{"formula": "gaseous AlClI", "case": "name: chloroiodoaluminium", "xc": "binary-encounter-Bethe (BEB) theory on G0W0 levels//ωB97X-D3(BJ)", "remark": "this method missed its lab check", "maximum total ionisation cross section by electron impact [Å²]": 12.2}
{"formula": "gaseous Nb(OH)", "case": "name: hydroxoniobium", "xc": "binary-encounter-Bethe (BEB) theory on G0W0 levels//ωB97X-D3(BJ)", "remark": "not checked against measurements", "maximum total ionisation cross section by electron impact [Å²]": 9.32, "electron ionization (EI) cross-section peak energy [eV]": 62}
{"formula": "gaseous Hf(OMe)4(NMe3)", "case": "name: tetramethoxo(trimethylamine)hafnium", "xc": "binary-encounter-Bethe (BEB) theory on Hartree-Fock orbitals with an ωB97M-V threshold", "remark": "not checked against measurements", "maximum total ionisation cross section by electron impact [Å²]": 32.1, "electron ionization (EI) cross-section peak energy [eV]": 82}
{"formula": "gaseous BH2(PH3)", "case": "name: dihydrido(phosphine)boron", "xc": "binary-encounter-Bethe (BEB) theory on G0W0 levels//ωB97X-D3(BJ)", "remark": "this method missed its lab check", "maximum total ionisation cross section by electron impact [Å²]": 8.35}